Computed values

Formula, Case, Method, Remark, Result
α-cristobalite SiO2(101) with 4.9 Cl per nm², "reaction SiMe3(NMe2) → SiMe3* + NMe2* (opening one of the surface's Si-O bonds; SiMe3(NMe2) = (dimethylamino)trimethylsilane), 1.63 nm² cell, gas at 10 Pa", transition-state theory on r²SCAN+rVV10, "this method missed its lab check on sticking probabilities; the product can fall back, so it assumes a further step that takes 1 s; with estimated vibrations", "log10 of the site-normalised net rate (s⁻¹) at 150 °C, parallel reactions not considered -41.7; log10 of the site-normalised net rate (s⁻¹) at 250 °C, parallel reactions not considered -36.8; log10 of the site-normalised net rate (s⁻¹) at 350 °C, parallel reactions not considered -33.5; log10 of the site-normalised net rate (s⁻¹) at 450 °C, parallel reactions not considered -31.1"
m-ZrO2(-111) hydroxylated with 4.5 bridging OH nm⁻², "reaction O-H* + MoO2Cl2 → O-MoO2Cl* + HCl at a full inhibitor layer of butylphosphonic acid (bound by BuPO3H2 + OH* → PC4H10O3* + H2O; 4.5 per nm²), less one molecule per cell,, 1.33 nm² cell, gas at 10 Pa", transition-state theory on rev-vdW-DF2//r²SCAN+rVV10, "not checked against measurements; from a constrained structure, not a true saddle; the reference layer relaxed to a lower form; with estimated vibrations", "log10 of the site-normalised net rate (s⁻¹) at 250 °C, parallel reactions not considered -7.5; log10 of the site-normalised net rate (s⁻¹) at 400 °C, parallel reactions not considered -6.2; log10 of the site-normalised net rate (s⁻¹) at 550 °C, parallel reactions not considered -5.3"
amorphous Al2O3 with 7.2 OH per nm², "reaction MoCl5 → MoCl4* + Cl* at a full inhibitor layer of butylsilane (bound by SiH3(nBu) + H* → SiC4H11* + H2; 2.7 per nm²), 1.11 nm² cell, gas at 10 Pa", transition-state theory on rev-vdW-DF2//r²SCAN+rVV10, "not checked against measurements; an unconfirmed saddle; one patch of a glass that a learned potential made; the product can fall back, so it assumes a further step that takes 1 s; the slab has a lower form; with estimated vibrations", "log10 of the site-normalised net rate (s⁻¹) at 250 °C, parallel reactions not considered -9.2; log10 of the site-normalised net rate (s⁻¹) at 400 °C, parallel reactions not considered -10.3; log10 of the site-normalised net rate (s⁻¹) at 550 °C, parallel reactions not considered -10.9"
bare molybdenum(110), "reaction [C4H7O]* + Mo(cht)(CO)3 → [C4H7O]Mo(cht)(CO)2* + CO (Mo(cht)(CO)3 = tricarbonyl(cycloheptatriene)molybdenum) at a full inhibitor layer of butanal (bound by butanal → C4H7O* + ½ H2; 5.9 per nm²), 1.54 nm² cell, gas at 10 Pa", transition-state theory on rev-vdW-DF2//r²SCAN+rVV10, "not checked against measurements; from a constrained structure, not a true saddle; the final products' energy is unknown; with estimated vibrations", "log10 of the site-normalised net rate (s⁻¹) at 150 °C, parallel reactions not considered -47.0; log10 of the site-normalised net rate (s⁻¹) at 250 °C, parallel reactions not considered -38.9; log10 of the site-normalised net rate (s⁻¹) at 350 °C, parallel reactions not considered -33.3"
"amorphous Si3N4 with 4.3 NH2 and 4.3 NH per nm², carrying the product of Ru(dmbd)(CO)3 → Ru(dmbd)(CO)2* + CO", "reaction Ru(dmbd)(CO)2* + H2 → RuH(CO)2(dmbd·H)*, 1.16 nm² cell, gas at 10 Pa", transition-state theory on ωB97M-V//r²SCAN+rVV10, "not checked against measurements; a higher saddle may lie on the way; its edge-sharing tetrahedra may be unusually reactive; one patch of a glass that a learned potential made; the product can fall back, so it assumes a further step that takes 1 s; the slab has a lower form", "log10 of the site-normalised net rate (s⁻¹) at 150 °C, parallel reactions not considered -12.6; log10 of the site-normalised net rate (s⁻¹) at 250 °C, parallel reactions not considered -12.2; log10 of the site-normalised net rate (s⁻¹) at 350 °C, parallel reactions not considered -12.0; log10 of the site-normalised net rate (s⁻¹) at 450 °C, parallel reactions not considered -11.8"
bare copper(111), "reaction RuCpEt(CO)2 → Ru(C5H5)(CO)2* + Et* (RuCpEt(CO)2 = dicarbonyl(cyclopentadienyl)(ethyl)ruthenium), 0.88 nm² cell, gas at 10 Pa", transition-state theory on optB88-vdW//r²SCAN+rVV10, r2SCAN+rVV10 missed its lab check on sticking probabilities; a lower path may exist; the saddle may be that of another motion; with estimated vibrations, "log10 of the site-normalised net rate (s⁻¹) at 150 °C, parallel reactions not considered -4.0; log10 of the site-normalised net rate (s⁻¹) at 250 °C, parallel reactions not considered -3.7; log10 of the site-normalised net rate (s⁻¹) at 350 °C, parallel reactions not considered -4.7; log10 of the site-normalised net rate (s⁻¹) at 450 °C, parallel reactions not considered -5.9"
amorphous TiO2 with 4.1 OH/nm², "reaction O-[C6H11]* + MoCl5 → O-MoCl4* + [C6H11]Cl at a full inhibitor layer of 3-hexyne (bound by hexyne + H* → C6H11*; 2.7 per nm²), less one molecule per cell,, 1.46 nm² cell, gas at 10 Pa", transition-state theory on HSE06-D3(BJ)//r²SCAN+rVV10, not checked against measurements; an unconfirmed saddle; one patch of a glass that a learned potential made; the separated products may be too high; with estimated vibrations, "log10 of the site-normalised net rate (s⁻¹) at 250 °C, parallel reactions not considered -3.7; log10 of the site-normalised net rate (s⁻¹) at 400 °C, parallel reactions not considered -2.5; log10 of the site-normalised net rate (s⁻¹) at 550 °C, parallel reactions not considered -2.3"
bare ruthenium(0001), "reaction CoCp(CO)2 → Co(C5H5)(CO)* + CO* (CoCp(CO)2 = dicarbonyl(cyclopentadienyl)cobalt) at a full inhibitor layer of aniline (bound by aniline → C6H6N* + ½ H2; 1.9 per nm²), 1.57 nm² cell, gas at 10 Pa", transition-state theory on optB88-vdW//r²SCAN+rVV10, "not checked against measurements; its electronic state is in doubt; the product can fall back, so it assumes a further step that takes 1 s; with estimated vibrations", "log10 of the site-normalised net rate (s⁻¹) at 150 °C, parallel reactions not considered 4.3; log10 of the site-normalised net rate (s⁻¹) at 250 °C, parallel reactions not considered 4.2; log10 of the site-normalised net rate (s⁻¹) at 350 °C, parallel reactions not considered 4.1"
amorphous MoO3 with 4.1 OH per nm² (a model of molybdenum's native oxide), "reaction O-H* + MoO2(acac)2 → O-MoO2(acac)* + Hacac (MoO2(acac)2 = bis(acetylacetonato)dioxomolybdenum), 1.46 nm² cell, gas at 10 Pa", transition-state theory on rev-vdW-DF2//r²SCAN+rVV10, "this method missed its lab check on sticking probabilities; a structure isn't fully relaxed; from a constrained structure, not a true saddle; one patch of a glass that a learned potential made; with estimated vibrations", "log10 of the site-normalised net rate (s⁻¹) at 150 °C, parallel reactions not considered -8.3; log10 of the site-normalised net rate (s⁻¹) at 250 °C, parallel reactions not considered -5.5; log10 of the site-normalised net rate (s⁻¹) at 350 °C, parallel reactions not considered -5.3; log10 of the site-normalised net rate (s⁻¹) at 450 °C, parallel reactions not considered -5.1"
bare tungsten(110), "reaction HfCl4 → HfCl3* + Cl* at a full inhibitor layer of tris(dimethylamino)(methyl)silane (bound by SiMe(NMe2)3 → SiC5H15N2* + C2H6N*; 1.3 per nm²), 1.48 nm² cell, gas at 10 Pa", transition-state theory on rev-vdW-DF2//r²SCAN+rVV10, "not checked against measurements; a higher saddle may lie on the way; a product has no bond to the surface, and might desorb; from a constrained structure, not a true saddle; other bonds change too; the inhibitors move aside, over an unknown barrier; the top may be a constrained point on the way into the layer; with estimated vibrations", "log10 of the site-normalised net rate (s⁻¹) at 150 °C, parallel reactions not considered -6.3; log10 of the site-normalised net rate (s⁻¹) at 250 °C, parallel reactions not considered -5.4; log10 of the site-normalised net rate (s⁻¹) at 350 °C, parallel reactions not considered -4.8"
Cu2O(100) with 5.6 bridging OH per nm² (a model of copper's native oxide), "reaction C4H9S* + H2O → BuSH + OH* at a full inhibitor layer of butanethiol (bound by BuSH + OH* → C4H9S* + H2O; 5.6 per nm²), 1.43 nm² cell, gas at 10 Pa", transition-state theory on ωB97M-V//r²SCAN+rVV10, r2SCAN+rVV10 missed its lab check on layers' densities and losses, "log10 of the site-normalised net rate (s⁻¹) at 150 °C, parallel reactions not considered -25.7; log10 of the site-normalised net rate (s⁻¹) at 250 °C, parallel reactions not considered -20.6; log10 of the site-normalised net rate (s⁻¹) at 350 °C, parallel reactions not considered -17.1; log10 of the site-normalised net rate (s⁻¹) at 450 °C, parallel reactions not considered -14.5"
"bare WC(0001), ending in W", "reaction Hf(NMe2)4 → Hf(NMe2)3* + NMe2* (Hf(NMe2)4 = tetrakis(dimethylamido)hafnium), 0.88 nm² cell, gas at 10 Pa", transition-state theory on optB88-vdW//r²SCAN+rVV10, "r2SCAN+rVV10 missed its lab check on sticking probabilities; crowded by its periodic images; the product can fall back, so it assumes a further step that takes 1 s; with estimated vibrations", "log10 of the site-normalised net rate (s⁻¹) at 150 °C, parallel reactions not considered -7.8; log10 of the site-normalised net rate (s⁻¹) at 250 °C, parallel reactions not considered -6.4; log10 of the site-normalised net rate (s⁻¹) at 350 °C, parallel reactions not considered -5.5; log10 of the site-normalised net rate (s⁻¹) at 450 °C, parallel reactions not considered -4.8"
amorphous Ta2O5 with 4.7 OH/nm², "reaction O-H* + Ru(dmbd)(CO)3 → O-Ru(CO)3(dmbd·H)* (Ru(dmbd)(CO)3 = tricarbonyl(2,3-dimethylbutadiene)ruthenium), 1.27 nm² cell, gas at 10 Pa", transition-state theory on optB88-vdW//r²SCAN+rVV10, "r2SCAN+rVV10 missed its lab check on sticking probabilities; a lower path may exist; one patch of a glass that a learned potential made; the product can fall back, so it assumes a further step that takes 1 s; the slab has a lower form", "log10 of the site-normalised net rate (s⁻¹) at 150 °C, parallel reactions not considered -1.4; log10 of the site-normalised net rate (s⁻¹) at 250 °C, parallel reactions not considered -3.7; log10 of the site-normalised net rate (s⁻¹) at 350 °C, parallel reactions not considered -5.5; log10 of the site-normalised net rate (s⁻¹) at 450 °C, parallel reactions not considered -6.9"
amorphous HfO2 with 6.7 OH/nm², "reaction C4H12NOSi* + H2O → C4H13NOSi + OH* at a full inhibitor layer of bis(dimethylamino)dimethylsilane (bound by SiMe2(NMe2)2 + H* → SiC4H12N* + C2H7N; 1.7 per nm²), 1.19 nm² cell, gas at 10 Pa", transition-state theory on r²SCAN+rVV10, this method missed its lab check on layers' densities and losses; one patch of a glass that a learned potential made, "log10 of the site-normalised net rate (s⁻¹) at 150 °C, parallel reactions not considered -4.0; log10 of the site-normalised net rate (s⁻¹) at 250 °C, parallel reactions not considered -1.9; log10 of the site-normalised net rate (s⁻¹) at 350 °C, parallel reactions not considered -0.4; log10 of the site-normalised net rate (s⁻¹) at 450 °C, parallel reactions not considered 0.6"
"bare tetragonal W2N(001), of the β-Mo2N type", "reaction SiMe3(NMe2) → SiMe3* + NMe2* (SiMe3(NMe2) = (dimethylamino)trimethylsilane), 1.46 nm² cell, gas at 10 Pa", transition-state theory on rev-vdW-DF2//r²SCAN+rVV10, "this method missed its lab check on sticking probabilities; a lower path may exist; a structure isn't fully relaxed; its electronic state is in doubt; the product can fall back, so it assumes a further step that takes 1 s; the slab has a lower form; with estimated vibrations", "log10 of the site-normalised net rate (s⁻¹) at 150 °C, parallel reactions not considered 0.3; log10 of the site-normalised net rate (s⁻¹) at 250 °C, parallel reactions not considered -2.5; log10 of the site-normalised net rate (s⁻¹) at 350 °C, parallel reactions not considered -4.9; log10 of the site-normalised net rate (s⁻¹) at 450 °C, parallel reactions not considered -6.5"
AlN(0001) with 3/4 ML NH2 and 1/4 ML NH3 on the top-layer Al atoms, "reaction N-H* + Hf(MeCp)2Me(OMe) → N-Hf(MeCp)2Me* + MeOH (with that N pulled off the surface, so that the unit has no bond to the surface; Hf(MeCp)2Me(OMe) = methoxo(methyl)bis(methylcyclopentadienyl)hafnium), 1.00 nm² cell, gas at 10 Pa", transition-state theory on rev-vdW-DF2//r²SCAN+rVV10, "this method missed its lab check on sticking probabilities; a higher saddle may lie on the way; a product has no bond to the surface, and might desorb; the polar slab has an unscreened field; with estimated vibrations", "log10 of the site-normalised net rate (s⁻¹) at 150 °C, parallel reactions not considered -21.0; log10 of the site-normalised net rate (s⁻¹) at 250 °C, parallel reactions not considered -17.3; log10 of the site-normalised net rate (s⁻¹) at 350 °C, parallel reactions not considered -14.8; log10 of the site-normalised net rate (s⁻¹) at 450 °C, parallel reactions not considered -13.0"
bare platinum(111), "reaction [C5H6O2]H* + MoCl5 → [C5H6O2]MoCl4* + HCl at a full inhibitor layer of acetylacetone (enol) (bound by Hacac → C5H7O2* + ½ H2; 2.4 per nm²), 1.67 nm² cell, gas at 10 Pa", transition-state theory on r²SCAN+rVV10, not checked against measurements; with estimated vibrations, "log10 of the site-normalised net rate (s⁻¹) at 250 °C, parallel reactions not considered 1.7; log10 of the site-normalised net rate (s⁻¹) at 400 °C, parallel reactions not considered 1.1; log10 of the site-normalised net rate (s⁻¹) at 550 °C, parallel reactions not considered 0.7"
amorphous InGaZnO4 with 6.9 OH/nm², "reaction [C6H6N]* + HfCl4 → Cl* + [C6H6N]HfCl3 at a full inhibitor layer of aniline (bound by aniline + OH* → C6H6N* + H2O; 4.3 per nm²), less one molecule per cell,, 1.16 nm² cell, gas at 10 Pa", transition-state theory on r²SCAN+rVV10, "not checked against measurements; from a constrained structure, not a true saddle; one patch of a glass that a learned potential made; the separated products may be too high; the slab has a lower form; with estimated vibrations", "log10 of the site-normalised net rate (s⁻¹) at 150 °C, parallel reactions not considered -0.9; log10 of the site-normalised net rate (s⁻¹) at 250 °C, parallel reactions not considered 0.7; log10 of the site-normalised net rate (s⁻¹) at 350 °C, parallel reactions not considered 1.2"